DFT results

Calculations on monoclinic HfPtS4 in P2/m (under uniaxial strain of +1.6% in the [001] direction, other dimensions fixed) with LDA yield a CBM effective mass of 0.44 m_e.
Calculations on trigonal Y2ZnSe4 in P3m1 (pressurized to 1.5 GPa) with HSE06@PBE yield a calculated lowest direct bandgap of 1.234 eV.
With r2SCAN, we obtain for a freestanding sheet of TaWSe4 a N(E) within ~0.2 eV of EF of 0.440 states/eV per atom.
With MACE-MPA-0 (machine-learned potential), we obtain for tetragonal Bi2CoAlO6 in P4/mmm (remark: without LO-TO splitting) a maximum zone-center phonon frequency (no LO-TO splitting) of 609 cm^-1.
Calculations on cubic Pb2HfTiO6 in Fm-3m with r2SCAN yield an E_f of -2.70 eV per atom.
Calculations on MgSeO4 in Cmcm (on the lattice of MgSO4) with PBEsol yield a calculated Eg of 3.08 eV.
With PBEsol, we obtain for monoclinic Hf2TiVO8 in C2/m (biaxial ε∥ = -0.8%, (001) plane) an atomic volume of 11.1 Å³ per atom.
Calculations on rhombohedral CoTiAl2 in R3m with EAM (force field) (remark: doubtful: it relaxed to a cell whose proportions differ from the given one's by over 8%) yield a bulk modulus K of 91 GPa.
With PET-OMat-S+D3(BJ) (machine-learned potential), we obtain for trigonal Ga4TeSeS2 in P3m1 a stiffness matrix element C44 of 8.75 GPa and a Poisson's ratio from the Hill-averaged bulk and shear moduli of 0.255.
Calculations on Hf3GeO8 in Cmmm (at 3 GPa) with PET-OMat-S (machine-learned potential) yield an atomic volume of 10.4 Å³ per atom.
With PBEsol, we obtain for YTaO4 in P-4m2 (at 2.5 GPa) a unit cell dimension a of 3.544 angstrom, a unit-cell parameter c of 5.301 angstrom, a density of 8.324 g/cm^3 and an average nearest-neighbor distance ⟨dNN⟩ of 2.096 angstrom. Experimentally, YTaO4 (phase not stated) at ambient pressure has a density of 7.5 g/cm³ (Nb-activated phosphor).
Calculations on trigonal Cu2CdSnO4 in P-3m1 (biaxial ε∥ = +1%, (10-10) plane) with PBEsol yield an atomic volume of 14.6 Å³ per atom.
With r²SCAN+D3(BJ), we obtain for trigonal Ga2AlAs3 in P3m1 (P3m1 ordering, 17% unlike pairs) a calculated Eg of 1.03 eV.
Calculations on MgCo6Si4Ge2 in P3m1 (-1% biaxial strain in the (0001) plane) with PBEsol yield an atomic volume of 11.7 Å³ per atom.
With PBEsol, we obtain for monoclinic BaTiO2S in Pm (uniaxial [010] strain of -0.8%) a harmonic average of the effective mass of holes over crystal directions of 0.696 m_e.
With HSE06, we obtain for InAl2BN4 in P3m1 a calculated lowest direct bandgap of 2.140 eV.